First-principles data

Nb2Ru3Ge2 [R3m], (01-15) surface, ending in Nb over Ru and Ge, from the bulk band edges / HSE06 hybrid DFT / electron affinity χ 3.3 eV
Hf2N2S [P-3m1], N-on-S antisite defect, Δμ at the growth limit of lowest defect ΔHf / r²SCAN with HSE06 band edges / defect formation enthalpy with the Fermi energy at midgap 2.29 eV
InMg2AgSe4 [Cm], N atom occupying a Se lattice site, 2a position with (x, y, z) = (0.19, 0, 0.2) / r²SCAN+rVV10 with HSE06 band edges / (-1/0) CTL above the VBM 0.12 eV / (-1/0) CTL below the CBM 1.04 eV
CaGa4 [C2/m], (100) surface, ending in Ga over CaGa2 / r2SCAN meta-GGA / γ_surf 0.6 J/m²
AuAsO4 [C2/c], Mo on As's site / DD-RSH-CAM / (0/+1) CTL above the VBM 3.49 eV / (0/+1) CTL below the CBM 2.16 eV / (-1/0) CTL above the VBM 5.01 eV / (-1/0) CTL below the CBM 0.64 eV
cassiterite (tin dioxide), defect pair of an In atom occupying a Sn lattice site and a Nb atom occupying a Sn lattice site / HSE06 hybrid DFT / magnetic moment (q = +1) 1 Bohr magnetons / magnetic moment (q = 0) 0 Bohr magnetons
huntite-type neodymium gallium borate, Si atom occupying a Ga lattice site / r²SCAN with HSE06 band edges / no. of unpaired electrons for defect charge +1 0.00 / no. of unpaired electrons for defect charge 0 1 / no. of unpaired electrons for defect charge -1 0.00
PuH2Br [R-3m] / HSE06 hybrid DFT / calculated monolayer bandgap Eg 3.19 eV